AuHfW2 (space group P4/nmm) | r2SCAN+rVV10 | atomic volume: 17.1 Å^3/atom
Hg5In2Te8 (space group I-4m2) | PBE | density: 6.76 g/cm³ | energy above the lowest-energy combination of other phases: -1 meV per atom | energy of cohesion: 1.89 eV atom⁻¹ | electronic density of states at the Fermi level N(EF): 0.00 per eV per atom; vs lab value: Hg5In2Te8 (sphalerite type, F-43m): density = 7.4069 g/cm³ (calculated from X-ray lattice parameter)
Li2BaSiTe4 (space group I-42m) | HSE06 | calculated minimum vertical gap between the valence and conduction bands: 1.42 eV
La2LiRh3(10-14) surface (space group R-3m) | r2SCAN | γ_surf: 1.10 J m-2